Simulation summary

With r2SCAN+rVV10, we obtain for a C atom (bonded to 2 O and C) of intact adsorbed acetic acid on bare Si0.5Ge0.5(100), with buckled dimers (p(2×2)) (coverage 0.82 per nm²) (remark: one random arrangement of the alloy) a shortest bond length C-O of 1.26 Å, a longest bond length C-O of 1.29 Å, a bond length C-C of 1.48 Å and a height above the adsorbate-free surface's top heavy atom of 2.1 Å.